Formula & Space group & System & Functional & Remark & Result \\
\hline
MgAl$_2$O$_4$ & Cmcm & - & DFT-HSE06 & - & calculated band gap 7.13 eV \\
Au4Ga3 & I4/mmm & - & PET-OMat-S (machine-learned potential) & - & energy of formation -0.17 eV/atom \\
NaLaSnO4 & P4/nmm & - & MACE-MPA-0 (machine-learned potential) & without LO-TO splitting & top optical phonon 691 cm-1 \\
Y$_4$O & Pm$\bar{3}$m & - & MACE-MPA-0 (machine-learned potential) & - & bulk modulus 63 GPa \\
In$_4$Sb$_3$Bi & P$\bar{4}$3m & +4.5% equibiaxial strain in (001), other strain components zero & BEEF-vdW & - & lowest optical phonon at the zone centre (negative if imaginary) 31.79 cm⁻¹ \\
wurtzite BN & - & -3% uniaxial strain parallel to [11$\bar{2}$0] & DFT-r2SCAN & - & mean transverse strain 0.275 % \\
Ga4P3N & P63mc & - & HISS & - & calculated band gap 1.67 eV \\
K$_2$NaTaO$_8$ & I$\bar{4}$2m & - & AM05 & - & volume 14.2 Å³/atom \\
VAg$_2$ & Cmcm & - & DFT (LDA) & not the ground state & net moment 0.00 μB/atom \\
Hf2Al & P-62m & - & DFT-r2SCAN & - & lowest optical phonon at the zone centre (negative if imaginary) 103.7 cm⁻¹ \\
CoCu$_2$Ni & C2/m & - & DFT-HSE06 & - & density of states within about 0.4 eV of the Fermi level 0.248 states/eV per atom; spin polarisation near the Fermi level -11.51 %; largest spin moment on one atom 2.134 μB \\
Sc$_2$ZnSb & Amm2 & - & PET-OMAD-S (machine-learned potential) & - & volume 20.9 Å³/atom \\